Calculated properties

## tetragonal cesium lanthanum tungsten oxide CsLaW<sub>2</sub>O<sub>8</sub> (P4/nnc)
r²SCAN, of the electrons alone, at long wavelengths results
refractive index: 1.819
optical birefringence: 0.003

## orthorhombic LiGa<sub>2</sub> intermetallic (Imma)
PBEsol results
ΔH<sub>f</sub>: -0.2 eV atom⁻¹

## triclinic Bi2 Li2 Si1 Te5 (P1)
r²SCAN+D4 results
ρ: 6.22 g/cm³
formation energy ΔE<sub>cp</sub> relative to the most competing phases: 121 meV per atom

## arsenopyrite-type RuSbTe (P21/c)
r2SCAN results
net magnetic moment μ: 0.0 μB/atom

## orthorhombic CaMg<sub>2</sub>Cd intermetallic (Cmcm)
r2SCAN results
net magnetic moment μ: 0.0 μB/atom

## CdBrCl (P3m1)
HSE06 results
calculated band gap E<sub>g</sub>: 4.1 eV

## Sr2(S2O7)(SO4) (P1)
r²SCAN+rVV10 results
remark: without LO-TO splitting
highest phonon wavenumber at q = 0 (without LO–TO splitting): 1290 1/cm

## monoclinic O6 Pb1 Si2 (C2)
r2SCAN results
ρ: 4.66 g/cm³
formation energy ΔE<sub>cp</sub> relative to the most competing phases: 144 meV per atom
E<sub>coh</sub>: 5.44 eV atom⁻¹

## cubic MgNiPdSn intermetallic (F-43m)
r2SCAN results
ΔH<sub>f</sub>: -0.4 eV atom⁻¹

## half-Heusler VNiSb
r2SCAN results
fraction of incident solar radiation absorbed by a flat surface: 55 %
−Re(ε)/Im(ε) at a wavelength of 633 nm: 0.00
spectral reflectance at 633 nm: 42 %
daylight transmittance at a film thickness of 10 nm: 26 %
absolute reflectance anisotropy between polarizations at 633 nm: 0 points
mean imaginary relative permittivity ε″ due to interband transitions in the 800–2500 nm range: 18.3

## tetragonal CsAu<sub>2</sub>Bi intermetallic (P4/nmm)
r²SCAN+rVV10 results
maximum eigenvalue of the hole effective-mass tensor: 2.38 m₀
separation ΔE between the top valence band and the next lower band at the hole band edge: 0.64 eV
minimum CB to CB+1 separation ΔE<sub>min</sub> around the CBM: 0.30 eV
minimum VB1–VB2 splitting over states near the VBM: 0.32 eV
heavier-carrier mean m*: 0.56 m₀
electron–hole directional contrast: 1.6

## trigonal cesium bismuth bromide Cs<sub>3</sub>Bi<sub>2</sub>Br<sub>9</sub> (P-3m1)
r²SCAN+rVV10 results
average electron effective mass: 0.42 m₀